We ran r²SCAN+D4 on hafnium triselenide (HfSe3) (space group P21/m) and found that its net magnetic moment is 0.00 μB/atom.
When CdTlAsTe3 (space group P3m1) is calculated with r2SCAN, the net magnetic moment is 0.00 μB/atom.